Computed values

Formula  Symmetry  Case  Method  Remark  Result
TS1 structure for attack of H3PO4 on Ti(OH)3-OTi(OH)3 (a molecular model of TiO2) leading to Ti–O cleavage in water  -  2 further explicit waters, etchant at 1 mol/L, a path on which the metal first binds the new group; at this point: Ti-O forms  ωB97M-V/SMD//B3LYP-D4  -  Ti–O(leaving group) Wiberg bond index 0.96; IAO charge on the central Ti atom 1.52 e; leaving O atom charge (IAO) -0.71 e; bond order (Wiberg) of the nascent Ti–O bond 0.06
amorphous In-Ga-Zn oxide (In:Ga:Zn = 1:2:1)  -  Zn atom (bonded to 4 O; 2.57 Å from the defect) at an O vacancy holding two H (charge +2; as one H on metal and a hydroxyl; the missing O was bonded to 2 Ga and 1 Zn; nearest metals Ga at 1.6 Å, Zn at 2.7 Å, Ga at 2.8 Å, Ga at 2.8 Å and Ga at 3.1 Å)  r2SCAN meta-GGA  such values missed their lab check; a learned potential made the glass  zinc-67 quadrupolar coupling C_Q -22.0 MHz; EFG tensor asymmetry 0.29
gas-phase electron–SeCl(NiPr2) collision process yielding the Se(NiPr2)⁺ fragment ion, a neutral Cl atom and 2 free electrons  -  -  PBE0-D3(BJ)//ωB97X-D3(BJ)  not checked against measurements  thermochemical threshold at 0 K 9.89 eV
magnesium at a Σ13 (510)[001] symmetrical tilt grain boundary in body-centered cubic molybdenum  -  solute coverage of 1.32 nm⁻²  RPBE  the same calculation in r2SCAN missed its lab check  E_seg at the most stable site (reference: most stable site in bulk Mo, negative = bound) -0.79 eV
ZrO2:Eu (Pca2₁, 6.25% cation-site substitution, 1.56% of O sites vacant for charge balance)  -  zero stress, single Zr30Eu2O63 SQS, single domain, axis 1 ∥ long axis, axis 3 ∥ P (fluorite reference)  r²SCAN+rVV10  not checked against measurements  d33 -2.0 pm/V; d31 0.6 pm/V; d32 -4.1 pm/V; d15 -0.2 pm/V; d24 11.7 pm/V; piezoelectric strain coefficient d33,f of a laterally clamped film, along c -3.21 pm/V
three-step thermal ALD of W on the W(110) surface with sequential WF6, HI and H2 exposures  -  doses: 10 Pa for 2 s then 100 Pa for 10 s then 100 Pa for 10 s, with 5 s purges  a mean-field microkinetic model on r²SCAN+rVV10//rev-vdW-DF2 (worse than guessing on published processes)  this model missed its lab check; no growth of W; that may be false, as this functional puts deposition too far uphill  net growth per cycle of tungsten at a deposition temperature of 100 °C 0.00 atoms/nm²; net growth per cycle of tungsten at a deposition temperature of 200 °C 0.00 atoms/nm²
Cu  Fm-3m, No. 225  Co_Cu-H_i pair, supercell of 108 sites, pair distance 3.99 Å, 1 shared host neighbour, H with 6 neighbouring Cu  r2SCAN meta-GGA  a lower filling of the d orbitals may be missing  atomic magnetic moment of cobalt 1.87 μ_B; atomic magnetic moment of hydrogen 0.00 μ_B
third transition state in the aqueous cleavage of the Ge-O bond of Ge(OH)3-OGe(OH)3 (a cluster model of GeO2) by acid hydrolysis with H3O⁺  -  2 further explicit waters, etchant at 1 mol/L, associative path; at this point: Ge-O breaks and H transfer  ωB97M-V/SMD//B3LYP-D4  -  Ge–O(leaving group) Wiberg bond index 0.25; IAO charge on the central Ge atom 1.76 e; leaving O atom charge (IAO) -0.79 e
the aqueous cleavage of the Si-N bond of SiF3-N(SiH3)2 (a cluster model of silicon nitride) by F⁻  -  4 further explicit waters, etchant at 1 mol/L, associative path  r²SCAN-D4/SMD//B3LYP-D4  this method missed its lab check; the change with temperature is unreliable; ωB97M-V's Si-N barriers are far below those from measured etch rates  base-10 logarithm of the per-bond Eyring rate in s⁻¹ at 80 °C and an etchant concentration of 1 mol L⁻¹ 6.7
fluorinated monoclinic HfO2(-111), with 18.3 F per nm²  -  surface F atom (bonded to Hf, and to Zr of the adsorbate; 0.1 Å below the adsorbate-free surface's top heavy atom) beside intact adsorbed ZrCl4, coverage 0.76 per nm²  r²SCAN on r²SCAN+rVV10 geometries  the surface is metastable, as it has a lower form; partly dissociated, with a bond stretched by over 18%  Q_Bader of F (ground state) -0.74 e; Q_Bader of F (final state, incl. core-hole charge) 0.00 e
silicon (001) (clean, 2x1 reconstruction)  -  band of the twist of GeH2 bonded to two Ge (one mode per cell) at the reacting site after the step Ge2H6(g) → Ge2H5* + H* (at the two atoms of one dimer (bare Ge and bare Ge)), slab model with a cell area of 2.4 nm²  rev-vdW-DF2  not checked against measurements; the product may have lower forms  out-of-plane IR intensity per cell 0.6 km/mol
first transition state in the aqueous cleavage of the Ti-O bond of Ti(OH)3-OTi(OH)3 (a cluster model of TiO2) by NH2OH (by its O)  -  3 further explicit waters, etchant at 1 mol/L, a path on which the metal first binds the new group; at this point: Ti-O forms and H transfer  B3LYP-D4/C-PCM  -  Ti–O distance to the leaving group 1.760 Å; imag. freq. (abs. value) 518 cm⁻¹; length of the forming Ti–O bond 2.623 Å; angle between the forming bond and the leaving-group bond 79 °
amorphous In-Ga-Zn oxide (In:Ga:Zn = 2:3:1)  -  O atom (bonded to 1 In and 2 Ga; 2.55 Å from the defect) at interstitial H (charge -1; as a hydroxyl; nearest metals Ga at 2.1 Å, Ga at 2.3 Å, In at 2.4 Å, Zn at 2.7 Å and Zn at 3.2 Å)  r2SCAN meta-GGA  such values missed their lab check; a learned potential made the glass; the structure isn't a minimum in HSE06; metals trap two of the electrons, and in HSE06 such forms are almost never as stable as charge +1  ¹⁷O quadrupole coupling C_Q (eQV_zz/h) 6.11 MHz; EFG tensor asymmetry 0.07
amorphous InGaO_x (In/Ga = 3/1)  -  O atom (bonded to 2 In and 1 Ga; to 3 In and 1 Ga without the defect; 2.75 Å from the defect) at an O vacancy holding one H (charge +1; as H on metal; the missing O was bonded to 3 In and 1 Ga; nearest metals In at 2.1 Å, In at 2.1 Å, Ga at 2.4 Å, In at 2.6 Å and In at 3.6 Å)  r2SCAN meta-GGA  such values missed their lab check; a learned potential made the glass  ¹⁷O quadrupole coupling C_Q (eQV_zz/h) 2.85 MHz; EFG tensor asymmetry 0.68
HCO* on Ir(111) at an acac precoverage of 1.9 nm⁻²  -  1.61 nm² cell, acac: acetylacetonate  r²SCAN+rVV10//rev-vdW-DF2  the same calculation in rev-vdW-DF2 missed its lab check on clean surfaces; the clean surface's cell may differ in width  adsorption energy penalty vs. the clean surface (positive = weaker binding) 0.02 eV
wurtzite GaN  P63mc, No. 186  Ta_i, total magnetic moment 1 μB for q = +2 and 0 μB for q = +1, metastable configuration at q = +1  r2SCAN meta-GGA  the same atoms are lower as another defect; one charge would lose its carrier to a band; one vibration describes it poorly; from an extrapolated curve; such barriers missed their lab check, and real ones can be far lower  non-radiative electron-capture barrier by Marcus theory, starting from charge state +2 0.27 eV; Marcus barrier height for hole trapping at the defect with charge +1 1.56 eV
a-InGaZnO4 (low density, 5.53 g/cc)  -  Ga atom (neighbours O at 1.82, 1.84 and 1.96 Å; nearest metal Zn at 2.72 Å; 1.62 Å from the defect) with the most spin in its sphere at an O vacancy with one H 2.3 Å away (charge 0; as H on metal; the missing O was bonded to 1 Ga and 2 Zn; the metals nearest to the vacant site are Ga at 1.6 Å, Zn at 2.0 Å, Zn at 2.7 Å, Ga at 3.0 Å and Ga at 3.7 Å)  HSE06 on r²SCAN geometries  not checked against measurements; a learned potential made the glass; the structure isn't a minimum in HSE06; it may ionize in a larger cell; this method's Ga and In couplings were 30 to 70% too small in two measured radicals; the isotropic part lacks core polarization; this form is never the stable one in HSE06  a_iso for ⁶⁹Ga 2512 MHz; principal ⁶⁹Ga hyperfine coupling constant of smallest magnitude 2439 MHz; gallium-69 principal hyperfine parameter A of intermediate magnitude 2440 MHz; largest-magnitude ⁶⁹Ga A-tensor principal component 2655 MHz
the gas-phase ligand exchange SiH3N(CH3)2 + BBr3 → SiH2BrN(CH3)2 + BHBr2  -  -  transition-state theory with Eckart tunneling on ωB97M-V//ωB97X-D3(BJ)  not checked against measurements  log10 of the high-pressure-limit rate constant (cm³ molecule⁻¹ s⁻¹) at 100 °C -19.2; log10 of the high-pressure-limit rate constant (cm³ molecule⁻¹ s⁻¹) at 200 °C -18.4; log10 of the high-pressure-limit rate constant (cm³ molecule⁻¹ s⁻¹) at 300 °C -17.9; log10 of the high-pressure-limit rate constant (cm³ molecule⁻¹ s⁻¹) at 400 °C -17.6
single P atom interacting with a perfect free-standing monolayer of 1H-WSe2  -  -  HSE06-D3(BJ) on r²SCAN+rVV10 geometries  barely checked against measurements; a lower state that displaces an atom of the sheet isn't counted  binding energy at the most stable site (relative to the free atom, positive if bound) 0.52 eV
Ni3Si  Pm-3m, No. 221  interstitial Zn diffusion  optB86b-vdW on r²SCAN geometries  not checked against measurements  migration barrier within the (001) plane 0.68 eV; migration barrier in all three dimensions 1.20 eV; dissolution energy of Zn at the rate-limiting saddle point (reference: bulk zinc) 4.22 eV; ΔE (true interstitial − most stable form, on a host atom's site) 0.57 eV; migration barrier for purely interstitial diffusion, without occupying a host lattice site 0.98 eV
CuYP2Se6 monolayer isostructural with monolayer CuInP2S6  -  homogeneous polarization reversal with the lattice held fixed  r²SCAN+rVV10  not checked against measurements  energy barrier for polarization switching 36.42 meV per 10-atom cell
substitutional Mg at the Zr site 1.1 Å below the Si-terminated ZrSi2(021) surface  -  b > a > c  r²SCAN+rVV10 on rescaled rev-vdW-DF2 geometries  the same calculation in rev-vdW-DF2 missed its lab check on pure metals  ΔE_sub (Mg from Mg(s), Zr to Zr(s)) 2.34 eV; energy of segregation from the corresponding site 4.6 Å deep to this site (negative if favorable) -0.88 eV
Sn at the (11-22)[1-100] symmetric tilt grain boundary in hcp Ru  -  1.06 solute atoms per nm²  RPBE  the same calculation in r2SCAN missed its lab check  E_seg at the most stable site (reference: most stable site in bulk Ru, negative = bound) -0.53 eV
Al(CH3)F on Al/Ru-terminated RuAl(110)  -  -  r²SCAN+rVV10//rev-vdW-DF2  the same calculation in rev-vdW-DF2 missed its lab check; some starts fell apart, so it may be short-lived; the slab's lower magnetic state isn't used  formation energy ΔEf with respect to solid aluminum and gaseous CH4, HF and H2 -2.52 eV
amorphous TiSi2O6  -  reaction Ti-O + NH3 → Ti-NH2 + H-O of one molecule with one Ti-O bond, at one 2.18 Å bond picked for a low product, with the attacked Ti bonded to 6 O, and the leaving O to 3 Ti at angles of 92° and 98° to the bond, with the molecule beside it, before it reacts  r²SCAN+rVV10  a learned potential made the glass; other bonds change too  net charge on the attacked Ti by Bader partitioning 2.28 e; Bader effective charge of the departing O atom -1.08 e; Bader charge of the nitrogen from the molecule -1.25 e; Bader charge of the transferred hydrogen 0.46 e
hexagonal La2O3  P-3m1, No. 164  F_O-Hf_La, most favourable atomic arrangement for each defect charge  r2SCAN meta-GGA  the supercell may bias an open shell's anisotropy; unreliable, as a carrier is only weakly bound; not checked against measurements  lowest eigenvalue of the elastic dipole tensor in charge state +1, with the Fermi level at the VBM (positive for lattice expansion) -6.6 eV; elastic dipole tensor, middle principal component, q = +1, EF at VBM, positive if the defect expands the lattice -1.6 eV; largest principal value of the elastic dipole tensor in charge state +1 with the Fermi level at the VBM (positive for lattice expansion) -0.2 eV
SiH2I2* → SiH2I* + I* on Si-precovered Co/Si-terminated CoSi(100) (13.7 Si/nm²)  -  periodic surface cell of 1.17 square nanometres  rev-vdW-DF2  not checked against measurements  ΔEr (each adsorbed species calculated separately) -1.20 eV
gaseous GaMe2(nBu)  -  name: butyldimethylgallium  binary-encounter-Bethe (BEB) theory on G0W0 levels//ωB97X-D3(BJ)  not checked against measurements  total EI cross section (10 eV) 0.172 Å²; total EI cross section (12 eV) 0.788 Å²; total EI cross section (15 eV) 3.06 Å²; total EI cross section (20 eV) 8.10 Å²; total EI cross section (30 eV) 15.2 Å²; total EI cross section (50 eV) 20.8 Å²
a free-standing (101) film of 6 cation layers cut from rutile (P42/mnm) GeO2  -  2×1 cell, with 1 × (O replaced by 2 Cl) on each face per 46 Å² cell  r²SCAN+rVV10  not checked against measurements  E_surf (mean of both faces, relative to the crystal and free HCl and H2O at 0 K) 1.48 J m⁻²; energy referenced to the bulk rutile-type (P42/mnm) phase and free HCl and H2O molecules at 0 K 357.6 meV per cation; total-energy change per oxygen atom of the bare film replaced by 2 Cl, with uptake of HCl and release of H2O (exothermic if negative) -1.679 eV; vacuum-level difference ΔE_vac between the two sides (absolute value) 0.05 eV; IE shift vs. bare film (from bulk Ev, avg. of both faces) 0.56 eV
amorphous In-Zn oxide (In:Zn = 1:5)  -  O atom (bonded to 1 In and 2 Zn; 2.16 Å from the defect) at an O vacancy (charge +2; the missing O was bonded to 1 In and 3 Zn; nearest metals Zn at 2.0 Å, Zn at 2.2 Å, Zn at 2.5 Å, In at 2.6 Å and In at 3.3 Å)  HSE06 on r²SCAN geometries  such values missed their lab check; a learned potential made the glass  ¹⁷O quadrupole coupling C_Q (eQV_zz/h) 5.57 MHz
bare TiN(100) surface with no adsorbates  -  band of the Ti-N stretch of N bonded to Mo and five Ti (one mode per cell) at the reacting site after the step MoO2Cl2 → MoO2Cl* + Cl*, slab model with a cell area of 1.2 nm²  rev-vdW-DF2  the product may have lower forms  average bond length for the stretching mode 2.189 Å
amorphous oxide with a metal composition of In:Ga:Zn = 3:1:1  -  O atom (bonded to 2 In and 2 Ga; 3.81 Å from the defect) at interstitial H (charge +1; as a hydroxyl; nearest metals In at 2.6 Å, Ga at 2.7 Å, In at 2.7 Å, In at 2.8 Å and In at 2.8 Å)  r2SCAN meta-GGA  such values missed their lab check; a learned potential made the glass; the sign means little, as η is near 1  ¹⁷O quadrupole coupling C_Q (eQV_zz/h) 2.02 MHz; EFG tensor asymmetry 0.98